Computed values

HSE06 on r2SCAN+rVV10 geometries predicts that polar orthorhombic (Pca21) HfO2 with Y on 6.25% of the cation sites and Nb on 6.25% of the cation sites (clamped to the polar phase's (001) plane at +2% biaxial strain, in its own lowest orientation, one quasi-random Hf28Y2Nb2O64 cell) (remark: not checked against measurements) has a relative energy with respect to the ferroelectric Pca2_1 film of -10.0 meV per formula unit.